First-principles data

ordered AuI₀.₅Cl₁.₅ (space group P3₁12) / HSE06 / computed E_gap 1.9 eV